{"compound": "gas-phase reaction between MoO2Br2 and H2 yielding the addition product MoH(O)(OH)Br2", "method": "ωB97X-D3(BJ)", "Hirshfeld atomic charge on molybdenum in reactant 1 [e]": 0.83, "bond length r(H–H) for the reacting bond of reactant 2 [Å]": 0.76, "H-H Mayer bond order (reacting bond, second reactant)": 1.00}
{"compound": "ScPd", "space_group": "Pm-3m", "system": "averaged over orientations, single crystal with fully diffuse surfaces", "method": "RPBE + a Boltzmann size-effect model", "remark": "not checked against measurements; its bulk resistivity comes from a calculation that missed its lab check; the phonons aren't converged", "line resistivity at 295 K (5 nm CD, aspect ratio 1) [uOhm cm]": 27.1, "line resistivity at 295 K (10 nm CD, aspect ratio 1) [uOhm cm]": 18.4, "line resistivity at 295 K (20 nm CD, aspect ratio 1) [uOhm cm]": 14.2, "line resistivity at 295 K (50 nm CD, aspect ratio 1) [uOhm cm]": 11.8}
{"compound": "amorphous Si3N4 with F and NH surface densities of 4.3 and 4.3 nm⁻², respectively", "system": "etch step (*N)2SiF2 + FNO(g) → (*N)SiF3 + *N(NO) (FNO breaking the Si-N back bond; once the site has reacted with 1 HF), at the Si that starts bonded to F at 1.58, F at 1.58, N at 1.72 and N at 1.74 Å, whose 1.72 Å bond breaks, 1.16 nm² cell", "method": "r²SCAN+rVV10", "remark": "its edge-sharing tetrahedra may be unusually reactive; one patch of a glass that a learned potential made; one site of one small amorphous model; the surface is metastable, as it has a lower form", "Δμz per cell (surface with adsorbed products − initial surface, z pointing out of the surface) [e Å]": -0.27}
{"compound": "anatase TiO2", "space_group": "I41/amd", "system": "Fe on Ti's site, charge -2, spin 2, about D2d symmetry, nucleus: Fe with 6 O at 2.04 to 2.11 Å, part of the defect and with the most spin", "method": "r²SCAN on HSE06 geometries", "Voronoi spin population of the atom [electrons]": 3.909}
{"compound": "CH3CH(CH3)NC(CH3)(O)NC(CH3)CH3 on Co(0001)", "method": "rev-vdW-DF2", "shortest O–Co bond length between adsorbate and surface [Å]": 1.92, "shortest N–Co bond length between adsorbate and surface [Å]": 2.00, "longest intra-adsorbate C-C bond length [Å]": 1.54, "longest intra-adsorbate C-N bond length [Å]": 1.49, "C–O bond length in the adsorbate [Å]": 1.45}
{"compound": "gaseous Pt(CO)2(OH2)", "system": "name: aquadicarbonylplatinum", "method": "binary-encounter-Bethe (BEB) theory on Hartree-Fock orbitals with an ωB97M-V threshold", "remark": "not checked against measurements; Hartree-Fock's electronic state may differ from DFT's", "total electron-impact ionization cross section at 70 eV [Å²]": 13.7, "total electron-impact ionization cross section at 100 eV [Å²]": 13.8, "total electron-impact ionization cross section at 200 eV [Å²]": 11.6, "total electron-impact ionization cross section at 500 eV [Å²]": 7.18, "total electron-impact ionization cross section at 1000 eV [Å²]": 4.45}
{"compound": "gas-phase reaction Ir(hfac)(CO)2 → Ir(hfac)(CO) + CO", "system": "hfac: hexafluoroacetylacetonato", "method": "r²SCAN-D4//PBE0-D3(BJ)", "remark": "not checked against measurements", "bond dissociation enthalpy at 298 K [kJ mol⁻¹]": 310.8}
{"compound": "oxidative attack of CH3C(O)OOH on the Si–H bond of the SiGe model cluster Si(GeH3)(SiH3)(OH)-H in aqueous solution", "system": "3 further explicit waters, etchant at 1 mol/L, a second alternative to the lowest path found, one-step oxidation", "method": "ωB97M-V/C-PCM//B3LYP-D4", "remark": "this method missed its lab check; probably too high, as this functional overestimates saddles with a long O-O bond", "effective activation Gibbs energy at 25 °C (maximum rise above the lowest preceding minimum, reactants included) [kJ mol⁻¹]": 137.3}